Computed values

bare C54-TiSi2(001), surface Ti atom (bonded to 8 Si, and to Cl of the adsorbate; 0.1 Å above the adsorbate-free surface's top heavy atom; one of 2 alike) beside reacted SiCl2 (split into Si (on Si and Ti) and 2 × Cl (on Ti)), coverage 0.64 per nm²; r2SCAN+rVV10 (remark: the thin slab distorts; the surface is metastable, as it has a lower form; other products may be lower); smallest bond length d(Ti–Si): 2.65 Å; length of the longest titanium–silicon bond: 2.82 Å; r(Ti_surf–Cl_ads): 2.26 Å